According to PBE, Ga5P2As3 (space group I-4m2) (uniaxial [100] strain of +1%, laterally clamped) has a harmonic average of the effective mass of holes over crystal directions of 0.100 m_0, an energy difference ΔE with respect to the unstrained lattice of 0.801 meV atom⁻¹ and a uniaxial stress (tension positive) of 1.299 GPa.

At the PBE level, BaSrHf2Pt4Bi4 (space group R3m) (remark: doubtful) shows a near-Fermi-level density of states (DOS, window half-width ≈ 0.4 eV) of 0.273 states/eV per atom.